LiY2Ga (space group Fm-3m); PBEsol; electron-phonon-coupling-weighted log-average phonon energy: 15.5 meV; electron–phonon coupling constant times mean square phonon energy: 75 meV²; thermodynamic critical field μ₀H_c(T = 0 K): 0 mT
Mg2Pt3CuBi3 (space group P3m1); r²SCAN+rVV10; hyperbolic window width ΔE: 0.00 eV; C*: 8; L*: 68; a* value: 7; b* color value (+ yellow, − blue): -4; minimum plasma frequency over polarization directions: 4.16 eV
ScBeSi (space group P63/mmc); PBEsol with the coupling to phonons; Sommerfeld coefficient: 5.19 mJ/(mol K²)
PdPtP4 (space group P2/m); r²SCAN+rVV10; computed energy gap: 0.00 eV